Computed values

## ZrSnO₄ (space group P2/c), temperature: 300
DFT-r2SCAN results
c-axis κ_lat at room temperature from first-principles Boltzmann transport (r²SCAN): 13.79 W/mK

## Ta4BTe8 (space group Pbam)
r²SCAN+rVV10 results
intraband plasma frequency for a-axis polarisation: 0.78 eV
Drude plasma frequency for E ∥ b: 0.96 eV
Drude plasma frequency for E ∥ c: 2.97 eV
largest principal plasma frequency: 2.97 eV

## (001) K₄ZnW₃O₁₂ surface (space group P1̄)
DFT-r2SCAN results
surface energy: 0.26 J/m2

## rock-salt GaTe (space group Fm3̄m)
the Boltzmann equation for a metal (on r²SCAN's electron-phonon coupling, with PBEsol's spin-orbit correction) results
electron λ_mfp (300 K, r2SCAN, any SOC correction applied): 6.4 nm
intrinsic (phonon-limited) resistivity ρ_e-ph at room temperature (r²SCAN plus SOC correction, if any): 17.13 μΩ-cm
r2SCAN resistivity of a square wire of width 8 nm at room temperature, including any spin-orbit correction: 25.2 μΩ-cm
Drude relaxation time at room temperature (r2SCAN, with any spin-orbit correction): 5.0 fs
resistivity anisotropy ρ_max/ρ_min: 1.00
phonon-limited resistivity along the most conductive direction at room temperature: 17.13 μΩ-cm

## Cu₂GaAlS₄ (space group I4̄)
Meep, on r²SCAN with the gap of HSE06 results
wire grid polarizer contrast ratio at 193 nm: 35.6 dB
wire-grid polarizer transmittance at 193 nm: 22 %

## AgHg₂InSe₄ (space group Cm)
DFT-HSE06 results
calculated minimum vertical gap between the valence and conduction bands: 0.23 eV

## ordered MgTe₀.₅Se₀.₅ (space group R3m), temperature: 300, mass of: Te, mass: 79.0
Boltzmann equation in r²SCAN+rVV10, with Te's mass set to 79 results
off-diagonal share of the phonon thermal conductivity at room temperature from r2SCAN Boltzmann transport with one atomic species assigned a different mass: 0.50 %
four-phonon contribution to the total scattering rate of heat-carrying phonons at room temperature with one element's mass modified (BTE, r2SCAN): 17.4 %
Λ_50 at room temperature (phonon BTE, r2SCAN, mass of one element changed): 86.9 nm
a-axis lattice thermal conductivity κ_lat at room temperature with mass substitution on one element (r2SCAN, phonon BTE): 15.72 W/mK
κ_L along b at room temperature (r2SCAN, phonon BTE, modified mass for one element): 15.72 W/mK
lattice thermal conductivity along the c axis at room temperature (BTE, r2SCAN, one element's mass modified): 14.16 W/mK

## (001) Al₂VO₅ surface (space group Cmcm)
DFT-r2SCAN results
surface energy: 1.04 J/m2

## La₃FeO₆ (space group Cmc2₁)
Meep, on r²SCAN+U with the gap of HSE06 results
wire grid polarizer contrast ratio at 365 nm: 0.0 dB
wire-grid polarizer transmittance at 365 nm: 96 %

## NdRh₃B₂ (space group P6/mmm)
linear response in r²SCAN results
electron-phonon coupling strength from r²SCAN with any correction for spin-orbit interaction: 0.71

## LuBiTe₃ (space group R3m)
AMSET without the carriers' screening of phonons (r²SCAN's bands fitted to HSE06's, with spin-orbit coupling) results
AMSET hole drift mobility at T = 600 K: 49 cm²/(V s)
maximum p-type power factor at 600 K from AMSET: 10.0 μW/(cm K²)
p-type Seebeck coefficient S (10¹⁹ cm⁻³, 600 K, AMSET): 155 uV/K
peak p-type ZT at 600 K with an assumed lattice thermal conductivity: 0.27
AMSET hole mobility along the second-best axis at 600 K: 61 cm²/(V s)
intrinsic hole–polar-phonon scattering rate at 600 K: 134.4 per ps

## ullmannite-type IrSbSe (space group P2₁3)
DFT-HSE06 results
aa component of the lattice thermal conductivity tensor at room temperature (phonon Boltzmann equation, DFT-HSE06): 21.21 W/mK
κ_ph,b (300 K, HSE06 BTE): 21.21 W/mK
κ_L,c (300 K, BTE, HSE06): 21.21 W/mK
phonon mean free path at 50% cumulative lattice thermal conductivity at room temperature (BTE, HSE06): 169.4 nm
HSE06-BTE average κ_lat at room temperature with no isotope scattering: 21.69 W/mK
fractional four-phonon scattering rate Γ_4/Γ_tot of heat-carrying phonons at room temperature from the HSE06 Boltzmann transport equation (BTE): 1.7 %

## SrPb₃S₄ (space group R3̄m)
a fit to the RPA's screening (on r²SCAN's bands) results
range-separation parameter: 1.20 Å⁻¹

## AuSn3Se2 (space group I4/mmm)
r²SCAN+rVV10 results
bulk modulus B_0: 64 GPa

## Lu₃CuO₆ (space group P1̄)
r²SCAN+U results
ρ: 9.32 g/cm³
energy relative to the most stable decomposition products: 34 meV atom⁻¹

## Sb₂Se₂S (space group R3̄m)
rev-vdW-DF2 results
net spin moment: 0.00 Bohr magnetons per atom